TM predicts that orthorhombic WMoIrAl (Pmmm) has an average DOS within approximately ±0.2 eV of the Fermi level of 0.469 states/eV per atom.